Simulation summary

crystal; space group; system; functional; remark; result; experiment
Ta2MoGe2Si4 (001) surface; C2, monoclinic; thickness t = 13.2 Å; HISS+SOC; doubtful: it includes the strain energy of another functional's geometry; surface energy γ 2.23 J/m^2; -
Y3PdZn3Si2; P-62m; -; DFT-LDA; -; DOS within ~0.2 eV of E_F 0.433 states/eV per atom; -
PuGa2; Fd-3m, cubic; -; TM; -; "DOS within ~0.4 eV of E_F 1.396 states/eV per atom; degree of spin polarisation around E_F 69.42 %; highest spin moment of any atom 5.247 μB"; -
CaNiCN; -; (100) surface slab, ca. 9 Å thick, in the ordered crystal's own setting; HSE06 hybrid DFT; -; computed electronic band gap 0.00 eV; -
Cu6MnWSe8; P-4m2, tetragonal; substitutional phosphorus impurity at the selenium site (P_Se) (next to 3 Cu and 1 Mn), 1/16 substitution; PBEsol+DMFT; -; "highest long-lived on-site d-electron moment in the paramagnetic (PM) phase 3.634 μB; maximum equal-time d-shell moment 3.846 μB"; -
Nb2Cu3Al; P63/mmc, hexagonal; substitutional hafnium impurity at the niobium site (Hf_Nb), 1/12 substitution; GGA-PBEsol; -; substitution energy E_sub -0.39 eV; -
ordered Hf0.5Ti0.5ZrO; Pm, monoclinic; -; PBEsol+U; doubtful: it includes the strain energy of another functional's geometry; mixing enthalpy with respect to P3m1 HfZrO and P3m1 TiZrO 1.194 meV per atom; -
Al5B2N7; R3m, rhombohedral; substitutional carbon impurity at the nitrogen site (C_N) (site 5 of 7), 14.3% C-doped; HSE06 hybrid DFT; -; "computed largest energy gap near the Fermi level 1.239 eV; computed electronic gap between occupied and empty levels 0.000 eV"; -
Sc3S4; Cmmm, orthorhombic; -; BEEF-vdW; -; incompressibility 68 GPa; -
BaYAgSe3 (110) surface; Cmcm, orthorhombic; thickness t = 8.1 Å; r2SCAN meta-GGA; -; valence band maximum below the vacuum level 4.90 eV; -
ordered Ta0.2Nb0.8Mo; P4/mmm, tetragonal; -; BEEF-vdW; doubtful: it includes the strain energy of another functional's geometry; ΔH_f -0.14 eV atom⁻¹; -
alpha-GeS; -; substitutional niobium impurity at the germanium site (Nb_Ge), 1/16 substitution; DFT-LDA; doubtful: the moment doesn't fit the electron count, so bands are partly filled on this k-mesh; "total magnetic moment per cell 2.865 μB; highest spin moment of any atom 1.430 μB"; -
Ru4FeIr4 (110) surface; I4/mmm, tetragonal; thickness t = 11.3 Å; r2SCAN meta-GGA; -; "DOS within ~0.2 eV of E_F 1.093 states/eV per atom; degree of spin polarisation around E_F -1.84 %; highest spin moment of any atom 3.005 μB"; -
ordered Ta0.5Nb0.5N; P-3m1, trigonal; -; GGA-PBEsol; -; DOS within ~0.4 eV of E_F 0.286 states/eV per atom; -
ZrS2I2; C2/m, monoclinic; neutral zirconium antisite on the sulfur site (Zr_S) (site 1 of 2), 30-atom supercell, elemental reference states; MACE-MPA-0+D3(BJ) (machine-learned potential); -; formation enthalpy 0.04 eV; -
SiS2; -; (010) surface slab, around 12 Å in thickness; HSE06 hybrid DFT; -; valence band maximum below the vacuum level 7.38 eV; -
Ti2Pt2SSe7; P3m1; Te substituting for Se (site 6 of 7), 1 in 21; MS-B86bl; -; DOS within ~0.4 eV of E_F 0.297 states/eV per atom; -
Y2Cr2C3; C2/m; -; MACE-MPA-0 (machine-learned potential); -; ΔH_f -0.37 eV atom⁻¹; -
Ir2AuTe4; Fd-3m, cubic; substitutional bromine impurity at the tellurium site (Br_Te), 1/32 substitution; HSE06 hybrid DFT; -; DOS within ~0.4 eV of E_F 0.297 states/eV per atom; -
gamma-TeO2; P212121, orthorhombic; substitutional phosphorus impurity at the oxygen site (P_O) (next to 1 Te), 12.5% P-doped; DD-RSH-CAM; doubtful; computed largest energy gap near the Fermi level 2.058 eV; undoped TeO2 (α, P41212): optical gap = 3.75 eV
ordered GaP0.75As0.25; Cc, monoclinic; -; GW (G0W0@PBE); -; "computed largest energy gap near the Fermi level 1.853 eV; computed electronic gap between occupied and empty levels 1.853 eV"; GaP0.75As0.25 (alloy, F-43m): band gap = 2.12 eV (300 K, indirect, single-crystal epitaxial film, optical measurement)
CaY2Al9; R-3m, rhombohedral; neutral yttrium antisite on the calcium site (Y_Ca), 48-atom supercell; vdW-DF2; -; DOS within ~0.4 eV of E_F 0.478 states/eV per atom; -
MgZn2SSe2; P3m1; (11-20) surface, 8.0 Å film; DFT-LDA; -; valence band maximum below the vacuum level 6.12 eV; -
CaGeO3; R-3; (11-20) surface, 5.2 Å film; GGA-PBEsol; -; surface energy γ 0.82 J/m^2; -